DFT results

In the lab, GeO2 (P3221) shows a band gap of 6.6 eV (hexagonal, quartz type). When alpha-quartz GeO2 (space group P3221) is calculated with HSE06, the theoretical direct gap E<sub>g</sub>,dir is 5.399 eV.
When cubic Al1 Ir1 Nb1 Ti1 (space group F-43m, no. 216) is calculated with HSE06 (remark: not the ground state), the heat of formation is -0.69 eV per atom.
We ran SOGGA on Au2Ag3In (space group P-6m2) and found that its near-Fermi-level density of states (DOS, window half-width ≈ 0.2 eV) is 0.265 states/eV per atom.
We ran PET-OMAD-S (machine-learned potential) on tetragonal Au1 Ca1 Zn3 (space group I4mm, no. 107) and found that its lowest optical phonon frequency at Γ (imaginary shown as negative) is 75.93 cm-1.
We ran PBEsol on rhombohedral Ag5 Sn1 (space group R32, no. 155) (+2.4% equibiaxial strain in (10-10)) and found that its theoretical bandgap is 0.00 eV.
We ran r2SCAN+rVV10 on Ag2CdSiO4 (space group I-42m) and found that its average volume per atom is 13.9 Å³ per atom.
When orthorhombic Ga2 Ta1 V1 (space group Amm2, no. 38) (-0.8% equibiaxial strain in (001)) is calculated with rev-vdW-DF2, the near-Fermi-level density of states (DOS, window half-width ≈ 0.2 eV) is 0.351 states/eV per atom and the average Fermi velocity is 3.560 10⁵ m/s.
We ran PBEsol on HSE06 bands with spin–orbit coupling on orthorhombic Al3 As1 N1 P1 (space group Imm2, no. 44) (-2% equibiaxial strain in (001)) and found that its orientation-averaged electron mobility at 300 K is 1059 cm² V⁻¹ s⁻¹, its average electron mobility in the strained plane at 300 K is 890.3 cm² V⁻¹ s⁻¹, its one-third of the trace of the hole mobility tensor at 300 K is 40.24 cm² V⁻¹ s⁻¹, its average μ<sub>h</sub> in the strain plane at 300 K is 59.37 cm² V⁻¹ s⁻¹ and its μ<sub>p</sub> normal to the strained plane at 300 K is 1.989 cm² V⁻¹ s⁻¹.
When Ga4SnGe3Se4 (space group Cm) is calculated with LDA (remark: doubtful: it includes the strain energy of another functional's geometry), the mixing energy relative to GaGeSe and GaSnSe in the R-3m structure is 2.337 meV per atom.
We ran HSE06 on orthorhombic Cr1 V1 W1 (space group Fmm2, no. 42) and found that its theoretical bandgap is 0.00 eV.
When unstrained AlP (zincblende, F-43m) is measured, the static permittivity is 9.8 (298 K). We ran PBEsol on zinc blende aluminium phosphide (space group F-43m, no. 216) (-3% equibiaxial strain in (111)) and found that its low-frequency dielectric constant is 10.4.
When inverse perovskite Ti<sub>3</sub>InN is calculated with PBEsol, the average volume per atom is 14.3 Å³ per atom.
When cubic Cu1 Sn2 (space group Fm-3m, no. 225) is calculated with PET-OMAD-S (machine-learned potential), the Hill-averaged shear modulus G<sub>H</sub> is 16.26 GPa, the Young's modulus (Voigt–Reuss–Hill average) is 45.37 GPa, the elastic constant C<sub>11</sub> is 113.2 GPa, the elastic constant C<sub>12</sub> is 51.72 GPa, the elastic constant C<sub>44</sub> is 10.30 GPa and the Poisson's ratio (Hill) is 0.395.
We ran LDA on orthorhombic ordered Cs<sub>1.5</sub>Rb<sub>0.5</sub>SbF<sub>5</sub> (space group Amm2, no. 38) and found that its average volume per atom is 19.0 Å³ per atom.
We ran HSE06 on Ta4Mo3 (space group P6/mmm) and found that its heat of formation is -0.04 eV per atom.
When NaLa2TaO6 (space group R3) is calculated with AM05 (remark: doubtful), the electron effective mass is 2.96 mₑ.
We ran LDA on Sr6Mg3Zn2Cu (space group Cmmm) (remark: doubtful: it includes the strain energy of another functional's geometry) and found that its mixing energy relative to Sr<sub>2</sub>MgZn and Sr<sub>2</sub>MgCu in the P4/mmm structure is 2.460 meV per atom.
We ran r2SCAN+rVV10 on monoclinic Mo1 S1 Se1 (space group Cm, no. 8) and found that its mean S–neighbor distance (3 nearest neighbors) is 2.407 Å.
When NaRhTe2 (space group R-3m) is calculated with TM, the theoretical direct gap E<sub>g</sub>,dir is 0.763 eV.
We ran r2SCAN on tetragonal Fe1 Rh2 Sc3 (space group P4/mmm, no. 123) and found that its magnetic moment per atom is 0.25 Bohr magnetons per atom.
We ran HSE06 on orthorhombic Mo1 Ni1 (space group Pmma, no. 51) and found that its near-Fermi-level density of states (DOS, window half-width ≈ 0.2 eV) is 0.614 states/eV per atom and its average Fermi velocity is 4.204 10⁵ m/s.
We ran rev-vdW-DF2 on WN (space group Pm-3m) (-1% biaxial strain in the (001) plane) and found that its near-Fermi-level density of states (DOS, window half-width ≈ 0.2 eV) is 0.278 states/eV per atom, its strain energy is 6.671 meV per atom and its average in-plane normal stress (+ tensile, − compressive) is -9.598 GPa.
When rhombohedral O9 Pb3 Sc4 (space group R-3, no. 148) is calculated with r2SCAN+rVV10, the directionally averaged hole effective mass (harmonic mean) is 1.351 mₑ.
We ran BEEF-vdW on KCu2SbSe4 (space group I-42m) and found that its average volume per atom is 28.0 Å³ per atom.